Simulation summary

According to r2SCAN, AgNiS2(11-20) (space group P63/mmc) (film thickness 8.3 Å) has a near-Fermi-level density of states (DOS, window half-width ≈ 0.2 eV) of 0.462 states/eV per atom.
According to PBEsol+SOC, MnSnNi6 (space group Fm-3m) has a net magnetization of 0.61 Bohr magnetons per atom.
At the HSE06 level, the point defect Sb_Pd^{×} in LaPdNiSb2 (space group P4/nmm) (calculated in a cell of 30 atoms) shows a near-Fermi-level density of states (DOS, window half-width ≈ 0.4 eV) of 0.323 states/eV per atom.
According to MS0, the point defect Y_Sr in SrAg4Zn (space group P3m1) (on 1 of 9 sublattice sites) (remark: doubtful: it includes the strain energy of another functional's geometry) has a substitutional energy of 0.09 eV.
At the PBEsol level, Ba2Ga3Sn (space group Pmm2) shows a near-Fermi-level density of states (DOS, window half-width ≈ 0.4 eV) of 0.504 states/eV per atom.
At the PBEsol level, Cs2Cu2SSe (space group Amm2) shows a conduction-band effective mass of 0.35 mₑ.
According to PBEsol, the point defect O_i^{×} in stannite-type Cu2MnGeSe4 (calculated in a cell of 32 atoms) has a near-Fermi-level density of states (DOS, window half-width ≈ 0.4 eV) of 0.225 states/eV per atom, a spin polarization near the Fermi level of 21.45 %, a total spin magnetic moment of the cell of 19.35 Bohr magnetons and a maximum local spin moment of 4.050 Bohr magnetons.
According to r2SCAN, Al3InGa6P10 (space group P1) has a formation energy per atom of -0.57 eV atom⁻¹.
According to vdW-DF2, the point defect Ru_Ti in half-Heusler TiPtGe (space group F-43m) (on 1 of 8 sublattice sites) has a total spin magnetic moment of the cell of 0.000 Bohr magnetons and a maximum local spin moment of 0.000 Bohr magnetons.
According to r2SCAN, MgAg2SnTe3Se (space group Cm) has a formation energy per atom of -0.43 eV atom⁻¹.
According to PBEsol, the point defect V_Al^{×} (4-fold site) in Ga5Al2N5P2 (space group P1) (calculated in a cell of 28 atoms) (remark: doubtful) has a total spin magnetic moment of the cell of 0.011 Bohr magnetons and a maximum local spin moment of 0.004 Bohr magnetons.
According to HSE06, Sr2Pt3Zn4In (space group C222) has a near-Fermi-level density of states (DOS, window half-width ≈ 0.4 eV) of 0.316 states/eV per atom.